## MoS₂ monolayer after replacement of 8.6 S/nm² with 2 O per S, A = 1.40 nm² per surface cell
r2SCAN+rVV10 results
remark: a rebuilt layer, which a real surface needn't reach; from a provisional projection
ICOHP_avg,before of retained Mo–S back bonds for surface Mo that ends up bonded to 4 added O: -3.46 eV
avg. ICOHP (Mo–S back bonds, intact), after modification, surface Mo bound to 4 added O: -3.07 eV